Task: estimate the DFT-r2SCAN result for Sn₃V₁₂P (Pmmm, #47).
Answer: density of electronic states at εF 0.77 per eV per atom